Calculated properties

1. GeSi4C [P3m1], neutral O interstitial, 24-atom cell, from the pure elements: SCAN (remark: doubtful: it includes the strain energy of another functional's geometry) E_form -3.24 eV
2. cubic GaAs, neutral gallium monovacancy, 32-atom simulation cell, Ga-rich chemical potentials: DFT (r2SCAN) (remark: doubtful) E_form 3.81 eV